Simulation summary

r2SCAN-D4/SMD//B3LYP-D4 predicts that the aqueous oxidation of the Si-H bond of Si(SiH3)3-H (a cluster model of silicon) by HO2⁻ (1 further explicit water, etchant at 1 mol/L, multistep oxidation) (remark: this method missed its lab check; with so few waters the separated reactants lie too high, so the etchant seems too reactive) has a free energy of the pre-reaction complex with respect to the isolated reactants at 25 °C of 27.5 kJ mol⁻¹, a ΔG of the adduct intermediate with respect to the separate reactants at 25 °C of 9.4 kJ mol⁻¹, a G_rel of TS2 (H–O formation, Si–H and O–O scission, 25 °C, zero at isolated reactants) of 33.1 kJ mol⁻¹ and a ΔG of the product complex vs. separated reactants (25 °C) of -410.5 kJ mol⁻¹.
ωB97M-V/SMD//B3LYP-D4 gives the aqueous cleavage of the Ge-Ge bond of GeH2-Ge on an edge of a ten-atom cage cut from germanium and capped with H, as on a (100) face (a cluster model of germanium) by HF2⁻ (microsolvated by 3 additional H2O, c(etchant) = 1 mol/L, direct path without an adduct) (remark: this method missed its lab check) a free energy of the pre-reaction complex with respect to the isolated reactants at 25 °C of 24.1 kJ mol⁻¹, a relative Gibbs energy ΔG of the intermediate (bond cleaved, incoming group bound to the central atom, 25 °C, separated reactants as zero) of 127.8 kJ mol⁻¹, a TS2 free energy referenced to the free reactants (H-transfer step, T = 25 °C) of 134.1 kJ mol⁻¹ and a ΔG of the product complex vs. separated reactants (25 °C) of 36.7 kJ mol⁻¹.
DLPNO-CCSD(T)/CBS//B3LYP-D4 plus ωB97M-V/SMD solvation gives the aqueous Si-Si bond oxidation reaction Si(SiH3)F2-SiH3 + H2O2 (cluster model of silicon) (1 extra explicit H2O, 1 M etchant, multistep oxidation) (remark: this method missed its lab check) a free energy of the pre-reaction complex with respect to the isolated reactants at 25 °C of 27.7 kJ mol⁻¹, a ΔG_TS1 relative to the sum of the isolated reactants (Si–O bond making, T = 25 °C) of 86.5 kJ mol⁻¹, a Gibbs free energy of the first intermediate (adduct) relative to the separated reactants at 25 °C of 80.2 kJ mol⁻¹, a TS2 free energy referenced to the free reactants (H-transfer step, T = 25 °C) of 111.4 kJ mol⁻¹, a second-intermediate free energy referenced to the free reactants (adduct, 25 °C) of 83.1 kJ mol⁻¹ and a ΔG of the product complex vs. separated reactants (25 °C) of -537.6 kJ mol⁻¹.
r2SCAN-D4/SMD//B3LYP-D4 predicts that H3O⁺-mediated Si–Ge bond hydrolysis in Si(GeH3)3–GeH3 (SiGe cluster model) in aqueous solution (microsolvated by 3 additional H2O, c(etchant) = 1 mol/L, direct path without an adduct) (remark: this method missed its lab check; probably too high, as the hydronium must stay beside the bond) has a free energy of the pre-reaction complex with respect to the isolated reactants at 25 °C of 31.6 kJ mol⁻¹, a relative Gibbs energy of the TS at 25 °C (Si-O formation, Si-Ge cleavage and 2 H transfers, separated reactants = 0) of 189.8 kJ mol⁻¹ and a ΔG of the product complex vs. separated reactants (25 °C) of 14.4 kJ mol⁻¹.